Calculated properties

We ran ωB97M-V//PBE0-D3(BJ) on the gas-phase reaction MoO2(NEt2)2 → MoO2(NEt2) + NEt2 (remark: not checked against measurements) and found that its bond dissociation enthalpy (BDE) at 298 K is 316.2 kJ mol⁻¹, its G(products) − G(reactants) at 298 K and 1 bar is 253 kJ mol⁻¹, its G(products) − G(reactants) at 500 K and 1 bar is 209 kJ mol⁻¹ and its G(products) − G(reactants) at 700 K and 1 bar is 166 kJ mol⁻¹.
We ran r²SCAN-D4//PBE0-D3(BJ) on the gas-phase reaction Ag(iPrCp) → Ag + iPrCp (remark: not checked against measurements) and found that its bond dissociation enthalpy (BDE) at 298 K is 137.9 kJ mol⁻¹.
We ran PBE0-D3(BJ) on the gas-phase reaction MnBr(CO)5 → MnBr(CO)4 + CO (remark: this method missed its lab check) and found that its bond dissociation enthalpy (BDE) at 298 K is 125.7 kJ mol⁻¹ and its ΔS(298 K, 1 bar) for the reaction is 167 J/(mol K).
When the gas-phase reaction ReCp(CO)2(py) → ReCp(CO)2 + pyridine (py: pyridine) is calculated with ωB97M(2)//PBE0-D3(BJ) (remark: not checked against measurements), the bond dissociation enthalpy (BDE) at 298 K is 199.4 kJ mol⁻¹.
When the gas-phase reaction Mo(thd)3 → Mo(thd)2 + thd (thd: 2,2,6,6-tetramethyl-3,5-heptanedionato) is calculated with ωB97M(2)//PBE0-D3(BJ) (remark: not checked against measurements), the bond dissociation enthalpy (BDE) at 298 K is 437.2 kJ mol⁻¹.
When the gas-phase reaction TiH → Ti + H is calculated with CCSD(T)//PBE0-D3(BJ) (remark: not checked against measurements; a ground state's spin is unsure; a large T1 diagnostic), the bond dissociation enthalpy (BDE) at 298 K is 209.1 kJ mol⁻¹.
We ran ωB97M(2)//PBE0-D3(BJ) on the gas-phase reaction NiCl2(cod) → NiCl(cod) + Cl (cod: 1,5-cyclooctadiene) (remark: far from the other functionals; a ground state's spin is unsure) and found that its bond dissociation enthalpy (BDE) at 298 K is 197.9 kJ mol⁻¹.
When the gas-phase reaction SeH(tBu) → SeH + tBu is calculated with CCSD(T)//PBE0-D3(BJ), the bond dissociation enthalpy (BDE) at 298 K is 257.9 kJ mol⁻¹.
We ran CCSD(T)//PBE0-D3(BJ) on the gas-phase reaction Pt(CO)3(SMe2) → Pt(CO)2(SMe2) + CO (remark: not checked against measurements) and found that its bond dissociation enthalpy (BDE) at 298 K is 49.3 kJ mol⁻¹.
We ran ωB97M(2)//PBE0-D3(BJ) on the gas-phase reaction Ge(NMe2)2 → Ge(NMe2) + NMe2 (remark: not checked against measurements) and found that its bond dissociation enthalpy (BDE) at 298 K is 292.4 kJ mol⁻¹.
When the gas-phase reaction ScCl3(NMe3) → ScCl3 + NMe3 is calculated with PBE0-D3(BJ) (remark: not checked against measurements), the bond dissociation enthalpy (BDE) at 298 K is 173.9 kJ mol⁻¹ and the ΔS(298 K, 1 bar) for the reaction is 165 J/(mol K).
When the gas-phase reaction GaMe2(OEt) → GaMe2 + OEt is calculated with ωB97M-V//PBE0-D3(BJ) (remark: not checked against measurements), the bond dissociation enthalpy (BDE) at 298 K is 392.1 kJ mol⁻¹, the G(products) − G(reactants) at 298 K and 1 bar is 338 kJ mol⁻¹, the G(products) − G(reactants) at 500 K and 1 bar is 300 kJ mol⁻¹ and the G(products) − G(reactants) at 700 K and 1 bar is 262 kJ mol⁻¹.
When the gas-phase reaction S(NMe2)2 → S(NMe2) + NMe2 is calculated with ωB97M-V//PBE0-D3(BJ) (remark: not checked against measurements), the bond dissociation enthalpy (BDE) at 298 K is 205.3 kJ mol⁻¹, the G(products) − G(reactants) at 298 K and 1 bar is 144 kJ mol⁻¹, the G(products) − G(reactants) at 500 K and 1 bar is 104 kJ mol⁻¹ and the G(products) − G(reactants) at 700 K and 1 bar is 64 kJ mol⁻¹.
We ran ωB97M-V//PBE0-D3(BJ) on the gas-phase reaction TeMeF → TeMe + F (remark: spin-orbit coupling is treated only roughly) and found that its bond dissociation enthalpy (BDE) at 298 K is 346.6 kJ mol⁻¹, its G(products) − G(reactants) at 298 K and 1 bar is 312 kJ mol⁻¹, its G(products) − G(reactants) at 500 K and 1 bar is 287 kJ mol⁻¹ and its G(products) − G(reactants) at 700 K and 1 bar is 262 kJ mol⁻¹.
When the gas-phase reaction PH2(iPr) → PH2 + iPr is calculated with PBE0-D3(BJ), the bond dissociation enthalpy (BDE) at 298 K is 270.3 kJ mol⁻¹ and the ΔS(298 K, 1 bar) for the reaction is 176 J/(mol K).
We ran CCSD(T)//PBE0-D3(BJ) on the gas-phase reaction ScCp2(NHMe) → ScCp2 + NHMe (remark: not checked against measurements) and found that its bond dissociation enthalpy (BDE) at 298 K is 374.8 kJ mol⁻¹.